First-principles data

gas-phase reaction AlCl → Al + Cl; a collision-limit estimate on r2SCAN-D4//PBE0-D3(BJ) (remark: not checked against measurements); log10 of the upper-bound first-order rate constant (s⁻¹) in the high-pressure limit at 200 °C -40.0; log10 of the upper-bound first-order rate constant (s⁻¹) in the high-pressure limit at 300 °C -30.4; log10 of the upper-bound first-order rate constant (s⁻¹) in the high-pressure limit at 400 °C -23.6
the gas-phase reaction CoMe(CO)4 → CoMe(CO)3 + CO; a collision-limit estimate on r2SCAN-D4//PBE0-D3(BJ) (remark: not checked against measurements; a ground state's spin is unsure); log10 of the upper-bound first-order rate constant (s⁻¹) in the high-pressure limit at 200 °C 1.8; log10 of the upper-bound first-order rate constant (s⁻¹) in the high-pressure limit at 300 °C 4.7; log10 of the upper-bound first-order rate constant (s⁻¹) in the high-pressure limit at 400 °C 6.8
gas-phase reaction Al(NH2)(NMe2)2 → Al(NMe2)2 + NH2; a collision-limit estimate on ωB97M-V//PBE0-D3(BJ) (remark: not checked against measurements); log10 of the upper-bound first-order rate constant (s⁻¹) in the high-pressure limit at 200 °C -32.2; log10 of the upper-bound first-order rate constant (s⁻¹) in the high-pressure limit at 300 °C -23.4; log10 of the upper-bound first-order rate constant (s⁻¹) in the high-pressure limit at 400 °C -17.3
gas-phase reaction SnH3(NCO) → SnH3 + NCO; a collision-limit estimate on r2SCAN-D4//PBE0-D3(BJ) (remark: not checked against measurements); log10 of the upper-bound first-order rate constant (s⁻¹) in the high-pressure limit at 200 °C -22.7; log10 of the upper-bound first-order rate constant (s⁻¹) in the high-pressure limit at 300 °C -15.7; log10 of the upper-bound first-order rate constant (s⁻¹) in the high-pressure limit at 400 °C -10.7
gas-phase reaction CoCl2(C2H4) → CoCl2 + C2H4; a collision-limit estimate on ωB97M(2)//PBE0-D3(BJ) (remark: not checked against measurements); log10 of the upper-bound first-order rate constant (s⁻¹) in the high-pressure limit at 200 °C 10.2; log10 of the upper-bound first-order rate constant (s⁻¹) in the high-pressure limit at 300 °C 11.2; log10 of the upper-bound first-order rate constant (s⁻¹) in the high-pressure limit at 400 °C 11.9
gas-phase reaction SnF4(thf) → SnF4 + THF, thf: tetrahydrofuran; a collision-limit estimate on ωB97M-V//PBE0-D3(BJ) (remark: not checked against measurements); log10 of the upper-bound first-order rate constant (s⁻¹) in the high-pressure limit at 200 °C 6.7; log10 of the upper-bound first-order rate constant (s⁻¹) in the high-pressure limit at 300 °C 8.6; log10 of the upper-bound first-order rate constant (s⁻¹) in the high-pressure limit at 400 °C 10.0
gas-phase reaction Os(CO)5 → Os(CO)4 + CO; a collision-limit estimate on ωB97M-V//PBE0-D3(BJ) (remark: not checked against measurements; may be wrong, to judge by measurements); log10 of the upper-bound first-order rate constant (s⁻¹) in the high-pressure limit at 200 °C -1.6; log10 of the upper-bound first-order rate constant (s⁻¹) in the high-pressure limit at 300 °C 1.8; log10 of the upper-bound first-order rate constant (s⁻¹) in the high-pressure limit at 400 °C 4.2
gas-phase reaction ReI6 → ReI5 + I; a collision-limit estimate on ωB97M-V//PBE0-D3(BJ) (remark: not checked against measurements; the functionals disagree widely; spin-contaminated; a species has a lower, rearranged form; at the collision or kT/h limit); log10 of the upper-bound first-order rate constant (s⁻¹) in the high-pressure limit at 200 °C 13.0; log10 of the upper-bound first-order rate constant (s⁻¹) in the high-pressure limit at 300 °C 13.1; log10 of the upper-bound first-order rate constant (s⁻¹) in the high-pressure limit at 400 °C 13.1
gas-phase reaction WCl5(NHtBu) → WCl5 + NHtBu; a collision-limit estimate on ωB97M-V//PBE0-D3(BJ) (remark: not checked against measurements; unsure, as CCSD(T) disagrees; spin-orbit coupling is treated only roughly); log10 of the upper-bound first-order rate constant (s⁻¹) in the high-pressure limit at 200 °C -0.9; log10 of the upper-bound first-order rate constant (s⁻¹) in the high-pressure limit at 300 °C 2.7; log10 of the upper-bound first-order rate constant (s⁻¹) in the high-pressure limit at 400 °C 5.2
gas-phase reaction CrO2(NMe2)2 → CrO2(NMe2) + NMe2; a collision-limit estimate on ωB97M-V//PBE0-D3(BJ) (remark: not checked against measurements; unsure, as CCSD(T) disagrees); log10 of the upper-bound first-order rate constant (s⁻¹) in the high-pressure limit at 200 °C -2.5; log10 of the upper-bound first-order rate constant (s⁻¹) in the high-pressure limit at 300 °C 1.5; log10 of the upper-bound first-order rate constant (s⁻¹) in the high-pressure limit at 400 °C 4.2
the gas-phase reaction Ti(iBu)(NMe2)3 → Ti(NMe2)3 + iBu; a collision-limit estimate on ωB97M-V//PBE0-D3(BJ) (remark: not checked against measurements); log10 of the upper-bound first-order rate constant (s⁻¹) in the high-pressure limit at 200 °C -7.4; log10 of the upper-bound first-order rate constant (s⁻¹) in the high-pressure limit at 300 °C -2.5; log10 of the upper-bound first-order rate constant (s⁻¹) in the high-pressure limit at 400 °C 0.9
gas-phase reaction TaF3Cl2 → TaF2Cl2 + F; a collision-limit estimate on CCSD(T)//PBE0-D3(BJ) (remark: not checked against measurements); log10 of the upper-bound first-order rate constant (s⁻¹) in the high-pressure limit at 200 °C -43.7; log10 of the upper-bound first-order rate constant (s⁻¹) in the high-pressure limit at 300 °C -33.1; log10 of the upper-bound first-order rate constant (s⁻¹) in the high-pressure limit at 400 °C -25.5
gas-phase reaction ScCp2Et → ScCp2 + Et; a collision-limit estimate on ωB97M-V//PBE0-D3(BJ) (remark: not checked against measurements); log10 of the upper-bound first-order rate constant (s⁻¹) in the high-pressure limit at 200 °C -6.5; log10 of the upper-bound first-order rate constant (s⁻¹) in the high-pressure limit at 300 °C -1.9; log10 of the upper-bound first-order rate constant (s⁻¹) in the high-pressure limit at 400 °C 1.4
the gas-phase reaction [AlCl2(OiPr)]2 → 2 AlCl2(OiPr); a collision-limit estimate on r2SCAN-D4//PBE0-D3(BJ) (remark: not checked against measurements); log10 of the upper-bound first-order rate constant (s⁻¹) in the high-pressure limit at 200 °C -12.9; log10 of the upper-bound first-order rate constant (s⁻¹) in the high-pressure limit at 300 °C -7.0; log10 of the upper-bound first-order rate constant (s⁻¹) in the high-pressure limit at 400 °C -2.9
the gas-phase reaction GeMe3Et → GeMe3 + Et; a collision-limit estimate on PBE0-D3(BJ) (remark: not checked against measurements); log10 of the upper-bound first-order rate constant (s⁻¹) in the high-pressure limit at 200 °C -14.4; log10 of the upper-bound first-order rate constant (s⁻¹) in the high-pressure limit at 300 °C -8.5; log10 of the upper-bound first-order rate constant (s⁻¹) in the high-pressure limit at 400 °C -4.3
the gas-phase reaction Si(NMe2) → Si + NMe2; a collision-limit estimate on ωB97M(2)//PBE0-D3(BJ) (remark: not checked against measurements); log10 of the upper-bound first-order rate constant (s⁻¹) in the high-pressure limit at 200 °C -25.1; log10 of the upper-bound first-order rate constant (s⁻¹) in the high-pressure limit at 300 °C -17.8; log10 of the upper-bound first-order rate constant (s⁻¹) in the high-pressure limit at 400 °C -12.6
gas-phase reaction GaH2(NEtMe) → GaH(NEtMe) + H; a collision-limit estimate on PBE0-D3(BJ) (remark: not checked against measurements); log10 of the upper-bound first-order rate constant (s⁻¹) in the high-pressure limit at 200 °C -19.8; log10 of the upper-bound first-order rate constant (s⁻¹) in the high-pressure limit at 300 °C -13.4; log10 of the upper-bound first-order rate constant (s⁻¹) in the high-pressure limit at 400 °C -9.0
gas-phase reaction BMe2(CH2tBu) → BMe2 + CH2tBu; a collision-limit estimate on CCSD(T)//PBE0-D3(BJ) (remark: not checked against measurements); log10 of the upper-bound first-order rate constant (s⁻¹) in the high-pressure limit at 200 °C -25.1; log10 of the upper-bound first-order rate constant (s⁻¹) in the high-pressure limit at 300 °C -17.2; log10 of the upper-bound first-order rate constant (s⁻¹) in the high-pressure limit at 400 °C -11.6
the gas-phase reaction Cu(dmae)2 → Cu(dmae) + dmae, dmae: 2-dimethylaminoethoxo; a collision-limit estimate on r2SCAN-D4//PBE0-D3(BJ) (remark: not checked against measurements); log10 of the upper-bound first-order rate constant (s⁻¹) in the high-pressure limit at 200 °C -18.2; log10 of the upper-bound first-order rate constant (s⁻¹) in the high-pressure limit at 300 °C -11.3; log10 of the upper-bound first-order rate constant (s⁻¹) in the high-pressure limit at 400 °C -6.4
gas-phase reaction SiBr3 → SiBr2 + Br; a collision-limit estimate on ωB97M(2)//PBE0-D3(BJ) (remark: not checked against measurements); log10 of the upper-bound first-order rate constant (s⁻¹) in the high-pressure limit at 200 °C -6.1; log10 of the upper-bound first-order rate constant (s⁻¹) in the high-pressure limit at 300 °C -2.2; log10 of the upper-bound first-order rate constant (s⁻¹) in the high-pressure limit at 400 °C 0.5
gas-phase reaction B(OtBu)3 → B(OtBu)2 + OtBu; a collision-limit estimate on ωB97M-V//PBE0-D3(BJ) (remark: not checked against measurements); log10 of the upper-bound first-order rate constant (s⁻¹) in the high-pressure limit at 200 °C -40.8; log10 of the upper-bound first-order rate constant (s⁻¹) in the high-pressure limit at 300 °C -29.9; log10 of the upper-bound first-order rate constant (s⁻¹) in the high-pressure limit at 400 °C -22.2
gas-phase reaction Ba(hfac)2 → Ba(hfac) + hfac, hfac: hexafluoroacetylacetonato; a collision-limit estimate on ωB97M-V//PBE0-D3(BJ) (remark: not checked against measurements); log10 of the upper-bound first-order rate constant (s⁻¹) in the high-pressure limit at 200 °C -32.9; log10 of the upper-bound first-order rate constant (s⁻¹) in the high-pressure limit at 300 °C -23.5; log10 of the upper-bound first-order rate constant (s⁻¹) in the high-pressure limit at 400 °C -16.9
gas-phase reaction BaF2 → BaF + F; a collision-limit estimate on ωB97M-V//PBE0-D3(BJ) (remark: not checked against measurements); log10 of the upper-bound first-order rate constant (s⁻¹) in the high-pressure limit at 200 °C -49.6; log10 of the upper-bound first-order rate constant (s⁻¹) in the high-pressure limit at 300 °C -38.2; log10 of the upper-bound first-order rate constant (s⁻¹) in the high-pressure limit at 400 °C -30.1
gas-phase reaction SeH(SiH3) → SeH + SiH3; a collision-limit estimate on CCSD(T)//PBE0-D3(BJ) (remark: not checked against measurements); log10 of the upper-bound first-order rate constant (s⁻¹) in the high-pressure limit at 200 °C -18.0; log10 of the upper-bound first-order rate constant (s⁻¹) in the high-pressure limit at 300 °C -11.9; log10 of the upper-bound first-order rate constant (s⁻¹) in the high-pressure limit at 400 °C -7.7
gas-phase reaction GeF3 → GeF2 + F; a collision-limit estimate on ωB97M-V//PBE0-D3(BJ) (remark: not checked against measurements); log10 of the upper-bound first-order rate constant (s⁻¹) in the high-pressure limit at 200 °C -13.3; log10 of the upper-bound first-order rate constant (s⁻¹) in the high-pressure limit at 300 °C -8.1; log10 of the upper-bound first-order rate constant (s⁻¹) in the high-pressure limit at 400 °C -4.4
the gas-phase reaction SiH3(NSi2H6) → SiH2(NSi2H6) + H, NSi2H6: disilylamido; a collision-limit estimate on ωB97M-V//PBE0-D3(BJ) (remark: not checked against measurements); log10 of the upper-bound first-order rate constant (s⁻¹) in the high-pressure limit at 200 °C -24.9; log10 of the upper-bound first-order rate constant (s⁻¹) in the high-pressure limit at 300 °C -17.5; log10 of the upper-bound first-order rate constant (s⁻¹) in the high-pressure limit at 400 °C -12.3
gas-phase reaction ZnCpMe → ZnCp + Me; a collision-limit estimate on ωB97M-V//PBE0-D3(BJ) (remark: not checked against measurements); log10 of the upper-bound first-order rate constant (s⁻¹) in the high-pressure limit at 200 °C -15.4; log10 of the upper-bound first-order rate constant (s⁻¹) in the high-pressure limit at 300 °C -9.5; log10 of the upper-bound first-order rate constant (s⁻¹) in the high-pressure limit at 400 °C -5.3
gas-phase reaction SiH3(NHMe) → SiH3 + NHMe; a collision-limit estimate on ωB97M-V//PBE0-D3(BJ) (remark: not checked against measurements); log10 of the upper-bound first-order rate constant (s⁻¹) in the high-pressure limit at 200 °C -26.2; log10 of the upper-bound first-order rate constant (s⁻¹) in the high-pressure limit at 300 °C -18.5; log10 of the upper-bound first-order rate constant (s⁻¹) in the high-pressure limit at 400 °C -13.1
gas-phase reaction [WH5]2 → 2 WH5; a collision-limit estimate on r2SCAN-D4//PBE0-D3(BJ) (remark: not checked against measurements); log10 of the upper-bound first-order rate constant (s⁻¹) in the high-pressure limit at 200 °C -21.9; log10 of the upper-bound first-order rate constant (s⁻¹) in the high-pressure limit at 300 °C -14.7; log10 of the upper-bound first-order rate constant (s⁻¹) in the high-pressure limit at 400 °C -9.7
gas-phase reaction Ni(CO)3(thf) → Ni(CO)3 + THF, thf: tetrahydrofuran; a collision-limit estimate on ωB97M-V//PBE0-D3(BJ) (remark: not checked against measurements; at the collision or kT/h limit); log10 of the upper-bound first-order rate constant (s⁻¹) in the high-pressure limit at 200 °C 13.0; log10 of the upper-bound first-order rate constant (s⁻¹) in the high-pressure limit at 300 °C 13.1; log10 of the upper-bound first-order rate constant (s⁻¹) in the high-pressure limit at 400 °C 13.1
gas-phase reaction MgF2 → MgF + F; a collision-limit estimate on ωB97M(2)//PBE0-D3(BJ) (remark: not checked against measurements); log10 of the upper-bound first-order rate constant (s⁻¹) in the high-pressure limit at 200 °C -44.9; log10 of the upper-bound first-order rate constant (s⁻¹) in the high-pressure limit at 300 °C -34.1; log10 of the upper-bound first-order rate constant (s⁻¹) in the high-pressure limit at 400 °C -26.5
gas-phase reaction Li(EtCp) → Li + EtCp; a collision-limit estimate on CCSD(T)//PBE0-D3(BJ) (remark: not checked against measurements); log10 of the upper-bound first-order rate constant (s⁻¹) in the high-pressure limit at 200 °C -21.0; log10 of the upper-bound first-order rate constant (s⁻¹) in the high-pressure limit at 300 °C -14.3; log10 of the upper-bound first-order rate constant (s⁻¹) in the high-pressure limit at 400 °C -9.6